DFT results

VB2 on N-terminated diamond(001)
functional: r2SCAN with HSE06 band edges
remark: this method failed its lab check
ΦBn: 3.14 eV
ΦBp: 2.16 eV

PbTiO3/La0.5Y0.5ScO3 on La0.5Y0.5ScO3(001)
functional: a dielectric-dependent hybrid + spin-orbit coupling
hole barrier from PbTiO3 into La0.5Y0.5ScO3: 1.126 eV
theoretical bandgap of PbTiO3: 2.358 eV
theoretical bandgap of La0.5Y0.5ScO3: 6.313 eV

Ta5Sb4 on Si(111)
functional: r2SCAN with HSE06 band edges
remark: this method failed its lab check
ΦBn: 0.47 eV
ΦBp: 0.65 eV

YAs on ZnTe(110)
functional: r2SCAN with HSE06 band edges
remark: this method failed a lab check: a barrier's change between two contacts on one III–V crystal; this method failed a lab check: a barrier's change between two nitrides or other such compounds on Si or Ge
ΦBn: 0.69 eV
ΦBp: 1.27 eV